Calculated properties

Within TASK on r²SCAN geometries, hexagonal wurtzite CdS (P6₃mc) containing 2.8×10²⁰ Al per cm³ on Cd sites, 1.39% of them (periodic array of neutral dopants, at the undoped r2SCAN+rVV10 lattice, no spin-orbit coupling) (remark: not checked against measurements) is found to have a shift on doping of the lowest level into which the valence band edge splits of -0.275 eV, a spectral weight of the lowest level into which the valence band edge splits of 10 %, a shift on doping of the second-lowest level into which the valence band edge splits of 0.001 eV and a spectral weight of the second-lowest level into which the valence band edge splits of 87 %.

Within LAK on r²SCAN geometries, monoclinic β-Ga₂O₃ (C2/m) with 5.56% of the O atoms replaced by I (3.2×10²¹ cm⁻³) (periodic array of neutral dopants, site beside 3 Ga (1 of them tetrahedral), at the undoped r2SCAN lattice, no spin-orbit coupling) (remark: not checked against measurements; the valence band edge is ill-defined) is found to have a shift on doping of the lowest level into which the valence band edge splits of -0.270 eV, a spectral weight of the lowest level into which the valence band edge splits of 48 %, a shift on doping of the second-lowest level into which the valence band edge splits of 1.019 eV and a spectral weight of the second-lowest level into which the valence band edge splits of 27 %.

Within TASK on r²SCAN geometries, GaAlAs2 (P-4m2) with Cd on 12.5% of the Al sites (1.4×10²¹ cm⁻³) (ordered alloy, periodic array of neutral dopants, at the undoped r2SCAN lattice, no spin-orbit coupling) (remark: not checked against measurements) is found to have a shift on doping of the lowest level into which the valence band edge splits of -0.734 eV, a spectral weight of the lowest level into which the valence band edge splits of 10 %, a shift on doping of the second-lowest level into which the valence band edge splits of 0.216 eV and a spectral weight of the second-lowest level into which the valence band edge splits of 86 %.

BP (F-43m) with O replacing 1.56% of the P atoms (6.7×10²⁰ cm⁻³) (periodic array of neutral dopants, at the undoped r2SCAN lattice, site symmetry 3m, no spin-orbit coupling) was studied in TASK on r²SCAN geometries (remark: not checked against measurements), where its shift on doping of the lowest level into which the valence band edge splits (majority spin) equals -0.141 eV, its spectral weight of the lowest level into which the valence band edge splits (majority spin) equals 22 %, its shift on doping of the second-lowest level into which the valence band edge splits (majority spin) equals -0.069 eV, its spectral weight of the second-lowest level into which the valence band edge splits (majority spin) equals 64 %, its shift on doping of the third-lowest level into which the valence band edge splits (majority spin) equals 0.343 eV and its spectral weight of the third-lowest level into which the valence band edge splits (majority spin) equals 10 %.

SiGe (F-43m) with Mg replacing 1.56% of the Ge atoms (3.7×10²⁰ cm⁻³) (ordered alloy, periodic array of neutral dopants, at the undoped r2SCAN lattice, no spin-orbit coupling) was studied in TASK on r²SCAN geometries (remark: not checked against measurements; its carriers are neither clearly free nor bound; the valence band edge is ill-defined), where its shift on doping of the lowest level into which the valence band edge splits (minority spin) equals -0.281 eV, its spectral weight of the lowest level into which the valence band edge splits (minority spin) equals 42 %, its shift on doping of the second-lowest level into which the valence band edge splits (minority spin) equals 0.323 eV and its spectral weight of the second-lowest level into which the valence band edge splits (minority spin) equals 56 %.

Within LAK on r²SCAN geometries, cubic SrTiO3 (Pm-3m) with Cl on 4.17% of the O sites (2.1×10²¹ cm⁻³) (periodic array of neutral dopants, at the undoped r2SCAN lattice, no spin-orbit coupling) (remark: not checked against measurements; forms that distort the whole host were lower) is found to have a shift on doping of the lowest level into which the valence band edge splits of -0.098 eV, a spectral weight of the lowest level into which the valence band edge splits of 56 %, a shift on doping of the second-lowest level into which the valence band edge splits of 0.008 eV and a spectral weight of the second-lowest level into which the valence band edge splits of 33 %.

3C-SiC (F-43m) with Mg on 3.12% of the C sites (1.5×10²¹ cm⁻³) (periodic array of neutral dopants, at the undoped r2SCAN lattice, site symmetry 3m, no spin-orbit coupling) was studied in TASK on r²SCAN geometries (remark: not checked against measurements; another form is close in energy, and other methods may prefer it), where its shift on doping of the lowest level into which the valence band edge splits equals -0.189 eV, its spectral weight of the lowest level into which the valence band edge splits equals 78 %, its shift on doping of the second-lowest level into which the valence band edge splits equals 1.556 eV and its spectral weight of the second-lowest level into which the valence band edge splits equals 10 %.

InGaZnO₄ (space group R3m) doped with 3.1×10²¹ cm⁻³ Sb on 25% of the Zn sites (crystal with Ga and Zn in separate layers, periodic array of neutral dopants, at the undoped r2SCAN lattice, site symmetry 1, no spin-orbit coupling) was studied in TASK on r²SCAN geometries (remark: not checked against measurements; the host is distorted throughout the cell; another form is close in energy, and other methods may prefer it; its carriers are neither clearly free nor bound; the valence band edge is ill-defined), where its shift on doping of the lowest level into which the valence band edge splits equals -0.479 eV, its spectral weight of the lowest level into which the valence band edge splits equals 12 %, its shift on doping of the second-lowest level into which the valence band edge splits equals -0.089 eV, its spectral weight of the second-lowest level into which the valence band edge splits equals 13 %, its shift on doping of the third-lowest level into which the valence band edge splits equals 0.530 eV and its spectral weight of the third-lowest level into which the valence band edge splits equals 9 %.

Within TASK on r²SCAN geometries, hexagonal wurtzite CdS (P6₃mc) containing 2.8×10²⁰ Cl per cm³ on S sites, 1.39% of them (periodic array of neutral dopants, at the undoped r2SCAN+rVV10 lattice, no spin-orbit coupling) (remark: not checked against measurements) is found to have a shift on doping of the lowest level into which the valence band edge splits of -0.260 eV, a spectral weight of the lowest level into which the valence band edge splits of 8 %, a shift on doping of the second-lowest level into which the valence band edge splits of 0.003 eV and a spectral weight of the second-lowest level into which the valence band edge splits of 89 %.

Within LAK on r²SCAN geometries, Pmc21 MgZnO₂ doped with 1.3×10^21 cm^-3 Ta on Mg sites (6.25% substitution) (ordered alloy, periodic array of neutral dopants, at the undoped r2SCAN lattice, site symmetry 1, no spin-orbit coupling) (remark: not checked against measurements; another form is close in energy, and other methods may prefer it) is found to have a shift on doping of the lowest level into which the valence band edge splits of -0.197 eV, a spectral weight of the lowest level into which the valence band edge splits of 18 %, a shift on doping of the second-lowest level into which the valence band edge splits of 0.022 eV and a spectral weight of the second-lowest level into which the valence band edge splits of 56 %.

AlSb (F-43m) with Cd replacing 1.56% of the Al atoms (2.7×10²⁰ cm⁻³) (periodic array of neutral dopants, at the undoped r2SCAN+rVV10 lattice, no spin-orbit coupling) was studied in TASK on r²SCAN geometries (remark: not checked against measurements), where its shift on doping of the lowest level into which the valence band edge splits equals -0.315 eV, its spectral weight of the lowest level into which the valence band edge splits equals 13 %, its shift on doping of the second-lowest level into which the valence band edge splits equals 0.087 eV and its spectral weight of the second-lowest level into which the valence band edge splits equals 86 %.

Fd-3m diamond containing 2.8×10²¹ cm⁻³ of substitutional Sn (1.56% of all C sites) (periodic array of neutral dopants, at the undoped r2SCAN lattice, no spin-orbit coupling) was studied in TASK on r²SCAN geometries (remark: not checked against measurements), where its shift on doping of the lowest level into which the valence band edge splits equals -1.223 eV, its spectral weight of the lowest level into which the valence band edge splits equals 27 %, its shift on doping of the second-lowest level into which the valence band edge splits equals 0.524 eV and its spectral weight of the second-lowest level into which the valence band edge splits equals 69 %.

Within TASK on r²SCAN geometries, heavily cerium-doped In₂O₃ (Ia-3) with 6.25% indium-site substitution (1.9×10²¹ cm⁻³) (periodic array of neutral dopants, site beside 6 O, at the undoped r2SCAN lattice, site symmetry 2, no spin-orbit coupling) (remark: not checked against measurements; another form is close in energy, and other methods may prefer it; dopant states pin the Fermi level, so the carrier count is an estimate) is found to have a shift on doping of the lowest level into which the valence band edge splits (minority spin) of -0.168 eV, a spectral weight of the lowest level into which the valence band edge splits (minority spin) of 17 %, a shift on doping of the second-lowest level into which the valence band edge splits (minority spin) of -0.051 eV and a spectral weight of the second-lowest level into which the valence band edge splits (minority spin) of 76 %.

Within r²SCAN on r²SCAN+rVV10 geometries, 2H-stacked MoS₂ (P63/mmc) in which iron substitutes for 4.17% of the molybdenum atoms (impurity density 7.7×10²⁰ cm⁻³) (bulk layered crystal, periodic array of neutral dopants, at the undoped r2SCAN+rVV10 lattice, site symmetry mm2, no spin-orbit coupling) (remark: not checked against measurements; another form is close in energy, and other methods may prefer it) is found to have a shift on doping of the lowest level into which the valence band edge splits (majority spin) of -0.402 eV, a spectral weight of the lowest level into which the valence band edge splits (majority spin) of 21 %, a shift on doping of the second-lowest level into which the valence band edge splits (majority spin) of 0.039 eV and a spectral weight of the second-lowest level into which the valence band edge splits (majority spin) of 70 %.

Within HSE06 on r²SCAN geometries, cubic SrTiO3 (Pm-3m) with F on 2.08% of the O sites (1.0×10²¹ cm⁻³) (periodic array of neutral dopants, at the undoped r2SCAN lattice, no spin-orbit coupling) (remark: not checked against measurements; forms that distort the whole host were lower) is found to have a shift on doping of the lowest level into which the valence band edge splits of -0.238 eV, a spectral weight of the lowest level into which the valence band edge splits of 16 %, a shift on doping of the second-lowest level into which the valence band edge splits of -0.056 eV, a spectral weight of the second-lowest level into which the valence band edge splits of 49 %, a shift on doping of the third-lowest level into which the valence band edge splits of 0.006 eV and a spectral weight of the third-lowest level into which the valence band edge splits of 33 %.

2H-stacked WSe₂ (P63/mmc) in which nitrogen substitutes for 1% of the selenium atoms (impurity density 3.2×10²⁰ cm⁻³) (bulk layered crystal, periodic array of neutral dopants, at the undoped r2SCAN+rVV10 lattice, no spin-orbit coupling) was studied in LAK on r²SCAN+rVV10 geometries (remark: not checked against measurements; its carriers are neither clearly free nor bound; the valence band edge is ill-defined), where its shift on doping of the lowest level into which the valence band edge splits (minority spin) equals -0.288 eV, its spectral weight of the lowest level into which the valence band edge splits (minority spin) equals 32 %, its shift on doping of the second-lowest level into which the valence band edge splits (minority spin) equals 0.217 eV and its spectral weight of the second-lowest level into which the valence band edge splits (minority spin) equals 65 %.